Calculated properties

Ga$_4$CdP$_4$S (R3m, #160), element: P, site: P4 / BSE on r2SCAN / energy of the first P K-edge peak below the conduction band minimum (BSE) -1.8 eV / X-ray linear dichroism (XLD) at the phosphorus K edge 0.06 Mb
Ga$_2$Ca$_3$P$_4$ (C2/c, #15), element: P, site: P2 / BSE on r2SCAN / energy of the first P K-edge peak below the conduction band minimum (BSE) 0.0 eV / X-ray linear dichroism (XLD) at the phosphorus K edge 0.16 Mb